Calculated properties

According to OFR2, the neutral point defect Ga_Sb (next to 4 In) in As3 Ga2 In4 Sb3 (No. 6) (supercell size: 24 atoms) has a density of states within about 0.4 eV of the Fermi energy of 0.173 states/eV per atom.
At the DFT-HSE06 level, the neutral point defect Al_Si in Al4 Pt1 Si1 (No. 166) (supercell size: 24 atoms) (remark: doubtful) shows a density of states within about 0.4 eV of the Fermi energy of 0.287 states/eV per atom.
At the optPBE-vdW level, the point defect Sn_Al in Al1 Bi1 La6 (No. 123) (1-in-4 replacement) shows a density of states within about 0.4 eV of the Fermi energy of 1.295 states/eV per atom.
According to SCAN+rVV10, the point defect Zn_Pt in Cu4 Pt3 (No. 146) (dopant: Zn, 16.7%) has a density of states within about 0.4 eV of the Fermi energy of 0.432 states/eV per atom.
At the DFT-PBEsol level, the point defect Se_Mo in MoP2 (molybdenum diphosphide) (No. 36) (1-in-12 replacement) shows a density of states within about 0.4 eV of the Fermi energy of 0.192 states/eV per atom.
According to DFT (LDA), Ga1 Ge1 Ir2 Sr2 (No. 99) has a density of states within about 0.4 eV of the Fermi energy of 0.481 states/eV per atom.
At the DFT-HSE06 level, Ca2 Li1 Pt1 (No. 8) shows a density of states within about 0.4 eV of the Fermi energy of 0.455 states/eV per atom.
According to r2SCAN+rVV10, the point defect Cu_Ni in Ga1 Ni2 O4 (No. 141) (1-in-8 replacement) (remark: doubtful) has a density of states within about 0.4 eV of the Fermi energy of 0.371 states/eV per atom, a spin polarisation in the vicinity of the Fermi level of 93.14 %, a total magnetization of the cell of 9 μB and a largest on-site spin moment of 1.421 μB.
According to optPBE-vdW, the point defect Al_Co in B2 Co1 Mn2 (No. 65) (1-in-6 replacement) has a density of states within about 0.4 eV of the Fermi energy of 0.758 states/eV per atom, a spin polarisation in the vicinity of the Fermi level of -13.44 %, a total magnetization of the cell of 30.79 μB and a largest on-site spin moment of 2.202 μB.
According to revTPSS, TiAl3 (titanium trialuminide) (No. 139) has a density of states within about 0.4 eV of the Fermi energy of 0.382 states/eV per atom.
At the PBEsol+SOC level, Co4 K1 Rb1 Se4 (No. 65) shows a density of states within about 0.4 eV of the Fermi energy of 0.862 states/eV per atom, a largest on-site spin moment of 0.753 μB, a largest orbital moment magnitude on any atom of 0.018 μB and an alloy formation enthalpy from the I4/mmm parent compounds RbCo2Se2 and KCo2Se2 of 2.096 meV atom⁻¹.
According to DFT-PBEsol, the point defect Sc_Mo in A15 Mo3Pt (1-in-24 replacement) has a density of states within about 0.4 eV of the Fermi energy of 1.008 states/eV per atom.
According to DFT-PBEsol, the point defect Sb_Bi in Bi1 Cu3 S4 (No. 31) (1-in-4 replacement) has a density of states within about 0.4 eV of the Fermi energy of 0.567 states/eV per atom.
According to DFT-HSE06, the neutral point defect V_In in Co1 In2 Sc3 (No. 123) (supercell size: 24 atoms) has a density of states within about 0.4 eV of the Fermi energy of 0.349 states/eV per atom, a spin polarisation in the vicinity of the Fermi level of -1.36 %, a total magnetization of the cell of 2.313 μB and a largest on-site spin moment of 1.802 μB.
According to HISS, the neutral point defect Ge_Ag (site 1 of 2) in Ag2 Ga1 Ge1 Te4 (No. 82) (supercell size: 32 atoms) has a density of states within about 0.4 eV of the Fermi energy of 0.294 states/eV per atom.
According to DFT-HSE06, the point defect Al_Ga (next to 6 Cr, 4 Ga and 4 Mn) in Cr3 Ga2 Mn1 (No. 99) (1-in-8 replacement) has a density of states within about 0.4 eV of the Fermi energy of 0.474 states/eV per atom.
According to DFT-r2SCAN, P substituting for B (site 2 of 2) in Co5NiB2 (Pmn21) (1 in 8) has a density of states within about 0.4 eV of the Fermi energy of 0.770 states/eV per atom, a spin polarisation in the vicinity of the Fermi level of -59.77 %, a total magnetization of the cell of 29.63 μB and a largest on-site spin moment of 1.637 μB.
At the DFT-PBEsol level, the neutral point defect V_N (site 1 of 5) in As3 In8 N5 (No. 156) (supercell size: 48 atoms) shows a density of states within about 0.4 eV of the Fermi energy of 0.172 states/eV per atom.
According to HSEsol, Zn substituting for Pt in CaPtIn5 (P4/mmm) (1 in 4) has a density of states within about 0.4 eV of the Fermi energy of 0.326 states/eV per atom.
At the DFT-HSE06 level, the point defect Ge_Ga (site 2 of 6) in Ga6 P1 Sb5 (No. 6) (1-in-12 replacement) shows a density of states within about 0.4 eV of the Fermi energy of 0.063 states/eV per atom.
At the DFT-r2SCAN level, the point defect As_Sb in La1 Sb1 Sn2 (No. 123) (1-in-8 replacement) shows a density of states within about 0.4 eV of the Fermi energy of 0.555 states/eV per atom.
According to DFT-HSE06, Ge2 Mg3 (No. 96) has a density of states within about 0.4 eV of the Fermi energy of 0.235 states/eV per atom.
According to rev-vdW-DF2, the point defect In_Mg (next to 4 Mg and 12 Zn) in Mg3 Ti1 Zn8 (No. 156) (1-in-9 replacement) has a density of states within about 0.4 eV of the Fermi energy of 0.518 states/eV per atom.
At the vdW-DF-cx level, the neutral point defect V_Ti (site 1 of 2) in Al1 C2 Si1 Ti4 (No. 187) (supercell size: 32 atoms) shows a density of states within about 0.4 eV of the Fermi energy of 0.442 states/eV per atom.
According to BLYP, C1 Si8 Sn1 (No. 8) has a density of states within about 0.4 eV of the Fermi energy of 0.120 states/eV per atom.
According to DFT-r2SCAN, the neutral point defect Va_O (2-fold site) in O12 V1 W4 (No. 139) (supercell size: 34 atoms) has a density of states within about 0.4 eV of the Fermi energy of 0.238 states/eV per atom, a spin polarisation in the vicinity of the Fermi level of 1.11 %, a total magnetization of the cell of 2.571 μB and a largest on-site spin moment of 1.770 μB.
At the DFT-PBEsol level, the neutral point defect V_Si (site 2 of 4) in Ni3 Si4 Ti1 (No. 6) (supercell size: 32 atoms) shows a density of states within about 0.4 eV of the Fermi energy of 0.563 states/eV per atom.
According to DFT-r2SCAN, Cu4Al7NiO16 (Cmm2) (close pair) (remark: doubtful) has a density of states within about 0.4 eV of the Fermi energy of 0.270 states/eV per atom, a spin polarisation in the vicinity of the Fermi level of -97.55 %, a total magnetization of the cell of 6 μB and a largest on-site spin moment of 0.670 μB.
According to HISS, the point defect Se_S (next to 2 Mo and 1 Zr) in Mo1 S8 W1 Zr2 (No. 25) (1-in-16 replacement) has a density of states within about 0.4 eV of the Fermi energy of 0.296 states/eV per atom.
According to AM05, Ag1 Ba2 In7 (No. 21) has a density of states within about 0.4 eV of the Fermi energy of 0.384 states/eV per atom.
According to r2SCAN+rVV10, the point defect P_N (site 2 of 2) in C3 N4 Nb7 (No. 187) (dopant: P, 8.33%) has a density of states within about 0.4 eV of the Fermi energy of 0.460 states/eV per atom.
At the rMS-RPBEl level, Sc5 Si3 (No. 193) shows a density of states within about 0.4 eV of the Fermi energy of 0.614 states/eV per atom.